## Ge1 Mn3 O4 [Cm], +2% uniaxial strain along [010]
rev-vdW-DF2 results
longest distance from Ge to its first shell of neighbours: 1.887 Å
mean transverse strain: -0.795 %

## Bi1 P1 S4 [I-4]
LDA results
elastic Debye temperature: 168.7 K

## Ba2 Cr1 O6 S1 [I4/mmm]
PBE+U results
volume: 12.7 Å³/atom

## BeY2As2Te [P-6m2]
PBEsol results
calculated smallest direct gap: 1.428 eV